Computed values

Compound & Symmetry & Method & Remark & Energy relative to the P3221 phase [meV per atom] \\
\hline
HgS (mercury sulfide) & P6_3/mmc, hexagonal & r²SCAN & doubtful: it includes the strain energy of another functional's geometry & 234.0 \\